First-principles data

r2SCAN+D3(BJ) predicts that a neutral Se vacancy in SnGeS2Se2 (C2/m) (36-atom cell) has a mean radial shift ⟨Δr⟩ of the defect's first neighbours (negative if inward) of 0.242 Å and a maximum host-atom displacement of 0.348 Å.
r2SCAN+rVV10 predicts that a neutral missing Zr atom (site 2 of 4) in monoclinic HfZr4C2N3 (Cm, No. 8) (periodic cell with 30 atoms) has an average DOS within approximately ±0.4 eV of the Fermi level of 0.199 states/eV per atom.
r²SCAN gives tetragonal BaPd2BiAs (P4mm, No. 99) a cell volume per atom of 25.1 Å³/atom.
PBEsol predicts that a Ni substitutional in cubic elemental iron (Fm-3m, No. 225) (1 out of 27) (remark: doubtful) has a cell parameter a of 3.405 Å, a mean distance between the dopant and its 12 nearest neighbours of 2.431 Å and a lattice volume change on a per-atom basis of 0.170 %.
r²SCAN gives monoclinic RuIr (C2/m, No. 12) (remark: doubtful: it includes the strain energy of another functional's geometry) a ΔE_f of -0.01 eV atom⁻¹.
r2SCAN+D3(BJ) gives a neutral S-on-W antisite (site 3 of 3) in NbW3S7Se (P3m1) (36-atom cell) a mean radial shift ⟨Δr⟩ of the defect's first neighbours (negative if inward) of 0.066 Å and a maximum host-atom displacement of 0.114 Å.
PBE predicts that a neutral Hf vacancy in HfO2 (P42/nmc) (48-atom cell) has a computed largest eigenvalue gap in the neighborhood of the Fermi level of 3.883 eV and a computed E_LUMO − E_HOMO of 0.157 eV. In the lab, undoped HfO2 (phase not stated) shows a band gap of 5.9 eV.
r²SCAN gives a substitutional Pt impurity at the Ru site in C15 LaRu2 (Fd-3m, No. 227) (1 out of 16) an average DOS within approximately ±0.4 eV of the Fermi level of 1.222 states/eV per atom.
r²SCAN predicts that LaYTaNbO8 (C2) has a formation energy referenced to the C2 phases of La2TaNbO8 and Y2TaNbO8 of 12.75 meV atom⁻¹.
vdW-DF-cx gives the (110) surface of AgPS3 (C2/m) (22.6 Å film) (remark: doubtful: it includes the strain energy of another functional's geometry) a surface formation energy of 0.20 J m-2.
HSE06 gives cubic AlB3Sb4 (P-43m, No. 215) a computed band gap of 0.44 eV.
r²SCAN gives chalcopyrite copper indium ditelluride a cell parameter a of 6.233 Å, a cell length c of 12.48 Å, a crystallographic density D_x of 5.938 g/cm^3, a mean nearest-neighbor separation of 2.645 Å and a shortest interatomic distance of 2.585 Å. In experiments on it, a = 6.179, c = 12.365 Å (chalcopyrite, 298 K) and the density is 6.1 g/cm³ (chalcopyrite).